Simulation summary

Crystal; Space group; Case; Functional; Remark; Result
Ba₀.₃₇₅Sr₀.₆₂₅Gd₂O₄; #62; random solid solution; DFT-HSE06; -; theoretical band gap 4.91 eV
monoclinic Ga₂O₃; -; (Be_Ga–S_O) defect complex; DFT-HSE06; -; "transition level (3+/+) above E_v 1.78 eV; transition level (3+/+) below E_c 2.40 eV; transition level (+/−) above E_v 2.09 eV; transition level (+/−) below E_c 2.09 eV"
double perovskite Sr₂NdTaO₆; -; F_O, reduced coordinates (0.18, 0.04, 0.27), position 4e; r2SCAN with HSE06 band edges; further charges may be stable; emission bandwidth at room temperature for hole capture by a center of charge 0 0.69 eV
AlPoCl; #58; -; DFT-HSE06; -; theoretical band gap of the monolayer 3.27 eV